{"compound": "amorphous Ga-Zn oxide (Ga:Zn = 5:1)", "system": "O atom (bonded to 3 Ga and 1 Zn; 3.29 Å from the defect) at an O vacancy (charge +2; the missing O was bonded to 3 Ga; nearest metals Ga at 1.9 Å, Ga at 2.6 Å, Ga at 2.8 Å, Ga at 3.0 Å and Ga at 3.0 Å)", "method": "r²SCAN", "remark": "such values missed their lab check; a learned potential made the glass; includes a lasting rearrangement of the glass", "nuclear quadrupole coupling constant C_Q of ¹⁷O [MHz]": 5.03, "EFG asymmetry parameter η": 0.62}
{"compound": "cubic yttrium sesquioxide", "system": "Al_Y-N_O, charge +2, spin 1/2, on the Y site with 6 O at a mean 2.28 Å, about C1 symmetry, nucleus: O with 1 N at 1.39 Å and 3 Y at 2.27 to 2.54 Å, 1.39 Å from the atom with the most spin", "method": "PBEsol on HSE06 geometries", "isotropic ¹⁷O hyperfine constant A_iso [MHz]": -7.23, "¹⁷O anisotropic HFCC A_aniso (A∥ = A_iso + 2A_aniso) [MHz]": -33.2, "¹⁷O quadrupole coupling constant [MHz]": -10.5, "net unpaired spin inside the atomic Voronoi polyhedron [electrons]": 0.196}
{"compound": "α-gallium mononitride", "system": "As_N-As_N, spin-1/2 center with charge +1, near-Cs symmetry", "method": "DD-PBE0 on HSE06 geometries", "total net spin on arsenic atoms [electrons]": 0.53, "total net spin on gallium atoms [electrons]": 0.22, "total net spin on nitrogen atoms [electrons]": 0.26}
{"compound": "the transition state of the gas-phase reaction Al(CH3CH(CH3)O)(CH3)2 + SiF(OSiH3)3 → Al(CH3CH(CH3)O)(CH3)F + Si(CH3)(OSiH3)3", "system": "singlet path; second reactant: a molecular model of a fluoride; surface modeled: silica", "method": "ωB97X-D3(BJ)", "imaginary frequency ν‡ (absolute value) [cm⁻¹]": 52, "bond length d_Al–Si of the additional bond between the two reacting species [Å]": 2.78, "Mayer bond order of the additional Al–Si bond between the two reactants": 0.14, "net Hirshfeld charge on the first reactant moiety [e]": 0.10}
{"compound": "a-InGaZnO (In:Ga:Zn = 1:3:6)", "system": "O atom (bonded to 2 Ga and 1 Zn at 1.82 to 1.94 Å), sample 8, generated by quenching, no defect introduced", "method": "r²SCAN", "remark": "such values missed their lab check; a learned potential made the glass", "nuclear quadrupole coupling constant C_Q of ¹⁷O [MHz]": 4.26, "EFG asymmetry parameter η": 0.37}
{"compound": "hafnium(IV) carbide", "space_group": "Fm-3m, #225", "system": "Mg_Hf center", "method": "PBEsol on r²SCAN geometries", "remark": "not checked against measurements", "heat of solution of magnesium (references: bulk Mg and bulk Hf) [eV]": 4.75}
{"compound": "elementary step Rh(CH2CHCH2)(CO)2* → Rh(CH2CHCH2)(CO)* + CO* on Rh(211) at an H precoverage of 11.2 nm⁻²", "system": "cell cross-section 1.07 nm^2", "method": "harmonic transition-state theory on RPBE//rev-vdW-DF2", "remark": "may be too fast, as any rise to the separated fragments isn't counted", "log10 kf(200 °C) in s⁻¹": 11.0, "log10 kf(300 °C) in s⁻¹": 11.4, "log10 kf(400 °C) in s⁻¹": 11.6, "log10 of the reactive sticking probability at 300 °C, assuming no blocking by the layer": 0.0}
{"compound": "indium gallium zinc oxide", "space_group": "P2/m, #10", "system": "Hf_In-v_Ga, ordered cation arrangement, at the In site with 6 O nearest neighbours, mean distance 2.19 Å, net magnetization 2 μB in charge state 0 and 1 μB in charge state -1", "method": "HISS + one-dimensional multiphonon theory with HSE06 coupling", "remark": "one charge is never the lowest (negative U); such values missed their lab check badly, and real capture can be far faster", "electron capture cross-section σn at 300 K via direct multiphonon emission, defect charge q = 0 before capture [cm²]": 5.9e-18}
{"compound": "hydroxylated α-Al2O3(0001) (15.3 bridging OH/nm²)", "system": "band of the rock of CH3 bonded to N (mixed with the bend of OH bonded to two Al; antisymmetric N-C stretch of CH3 bonded to N; the 2nd highest in wavenumber of 3 such; 2 modes per cell) at the reacting site after the step O-H* + SiMe2(NMe2)2 → O-SiMe2(NMe2)* + HNMe2, supercell cross-section 1.4 nm²", "method": "r²SCAN+rVV10", "remark": "the product may have lower forms", "contribution of the assigned motion to the band [%]": 55}
{"compound": "bare m-HfO2(001) surface", "system": "O atom (in HO2; bonded to O, and to Hf of the surface) of reacted H2O2 (split into HO2 (on Hf) and H (on O)), θ = 0.95 nm⁻²", "method": "PBEsol ΔSCF on r²SCAN+rVV10 geometries", "remark": "not checked against measurements; the surface is metastable, as it has a lower form; other products may be lower; less sure, as electrons probably drifted into a level that the hole pulls down", "BE(O 1s) − BE(O 1s of O bonded to H and O in gaseous H2O2) [eV]": -2.94}
{"compound": "bare hexagonal La2O3(0001)", "system": "ordered monolayer of the alcohol C4H10O (R-OH → RO* + H*, R = butyl, H* on a surface anion), 4.99 molecules per nm², 2 per cell", "method": "rev-vdW-DF2", "remark": "this kind of calculation missed its lab check; includes a rearrangement of the surface", "height of the monolayer's topmost atom above that of the uncoated surface, excluding hydrogen atoms [Å]": 6.1}
{"compound": "amorphous In-Ga oxide (In:Ga = 1:1)", "system": "O atom (bonded to 3 In and 1 Ga; to 2 In and 1 Ga without the defect; 2.97 Å from the defect) at interstitial H (charge -1; as a hydroxyl; nearest metals Ga at 2.6 Å, In at 2.7 Å, In at 2.9 Å, In at 2.9 Å and Ga at 2.9 Å)", "method": "r²SCAN", "remark": "such values missed their lab check; a learned potential made the glass; metals trap two of the electrons, and in HSE06 such forms are almost never as stable as charge +1", "nuclear quadrupole coupling constant C_Q of ¹⁷O [MHz]": 2.30, "EFG asymmetry parameter η": 0.78}